{"formula": "gas-phase protolysis TaHCp2Cl2 + HCl → TaCp2Cl3 + H2", "xc": "ωB97X-D3(BJ)", "activation entropy at 298 K and 1 bar relative to the separated reactants on the singlet surface [J/(mol K)]": -163.5, "ZPE contribution to ΔH‡ relative to the separated reactants on the singlet surface [kJ/mol]": 4.6}
{"formula": "the gas-phase abstraction Pt(CH3)2(cod) + Br → Pt(cyclo[CH2CH2CHCHCH2CHCHCH])(CH3)2 + HBr", "case": "cod: 1,5-cyclooctadiene", "xc": "ωB97X-D3(BJ)", "S(TS) − S(separated reactants) at 298 K and 1 bar on the doublet spin surface [J/(mol K)]": -110.8, "change in zero-point energy on going from the free reactants to the doublet transition state [kJ/mol]": -19.7}
{"formula": "the gas-phase protolysis Ni(CH2CHCH2)Cp + PH3 → Ni(PH2)Cp + CH3CHCH2", "xc": "ωB97X-D3(BJ)", "entropy of activation along the spin-triplet route from free reactants at 298 K (1 bar standard state) [J/(mol K)]": -123.9, "ΔZPVE from separated reactants to the transition state on the triplet PES [kJ/mol]": -6.7}
{"formula": "AlH(CH3)(NH2) + NH3 → AlH(NH2)2 + CH4 (gas-phase protonolysis)", "xc": "ωB97X-D3(BJ)", "activation entropy at 298 K and 1 bar relative to the separated reactants on the singlet surface [J/(mol K)]": -141.5, "ZPE contribution to ΔH‡ relative to the separated reactants on the singlet surface [kJ/mol]": -3.7}
{"formula": "SiCl3NH2 + NH3 → SiCl2(NH2)2 + HCl (gas-phase protonolysis)", "xc": "ωB97X-D3(BJ)", "activation entropy at 298 K and 1 bar relative to the separated reactants on the singlet surface [J/(mol K)]": -163.9, "ZPE contribution to ΔH‡ relative to the separated reactants on the singlet surface [kJ/mol]": 9.5}
{"formula": "the gas-phase silylation Ru(CH2CHCH2)2(cod) + Si2H6 → Ru(CH2CHCH2)(SiH3)(cod) + SiH3CH2CHCH2", "case": "cod: 1,5-cyclooctadiene", "xc": "ωB97X-D3(BJ)", "activation entropy at 298 K and 1 bar relative to the separated reactants on the singlet surface [J/(mol K)]": -153.2, "ZPE contribution to ΔH‡ relative to the separated reactants on the singlet surface [kJ/mol]": 2.4}
{"formula": "the gas-phase protolysis TaH3Cp2 + HI → TaH2Cp2I + H2", "xc": "ωB97X-D3(BJ)", "activation entropy at 298 K and 1 bar relative to the separated reactants on the singlet surface [J/(mol K)]": -127.3, "ZPE contribution to ΔH‡ relative to the separated reactants on the singlet surface [kJ/mol]": 5.5}
{"formula": "the gas-phase silylation Mo((CH3)3CN)2Cl2 + Si2H6 → Mo((CH3)3CN)2(SiH3)Cl + SiH3Cl", "xc": "ωB97X-D3(BJ)", "activation entropy at 298 K and 1 bar relative to the separated reactants on the singlet surface [J/(mol K)]": -198.2, "ZPE contribution to ΔH‡ relative to the separated reactants on the singlet surface [kJ/mol]": 11.4}